First-principles data

Q: What does HSE06 give for a Ga vacancy near the interface of Al2O3 on GaN(0001) (6.1 Å into GaN from interface 1, Ga-face GaN (0001) / Al2O3, 4-fold N coordination) (remark: one site in one model)?
A: The total spin moment in charge state -3 is 0.00 Bohr magnetons and the d_min(N–N) across the vacancy, q = -3 is 3.46 angstrom.

Q: What does HSE06 give for interstitial O near the interface of amorphous Al2O3 on amorphous InGa3Zn2O8 (0.9 Å into the amorphous InGa3Zn2O8 from interface 2, bonded to 1 Al + 1 Ga + 1 O at charge +2, bonded to 1 Ga + 1 In + 1 Zn at charge -2) (remark: one site in one model)?
A: The total spin moment in charge state +1 is 1 Bohr magnetons, the shortest bond length of the O atom, to Al, charge state +1 is 1.835 angstrom, the IAO atomic charge of O for the defect in charge state +1 is -0.76 e and the Hirshfeld spin on the main spin-bearing atom, O, q = +1 is 0.68 Bohr magnetons.

Task: estimate the HSE06 result for substitutional Mg on an In site with added H near the amorphous HfO2/amorphous In3GaZn2O8 interface (a-In3GaZn2O8 side of interface 1, d = 3.2 Å) (remark: one site in one model).
Answer: total spin moment in charge state 0 0.00 Bohr magnetons

Task: estimate the HSE06 result for Y_Pd point defect in a free-standing Cairo-pentagonal PdSe2 monolayer (remark: such sites, shapes and spins missed their lab check).
Answer: overall spin moment when the charge is -1 0.0 Bohr magnetons, shortest Y–Se interatomic distance at charge -1 2.61 angstrom and Bader (QTAIM) charge of the Y atom, q = -1 1.89 e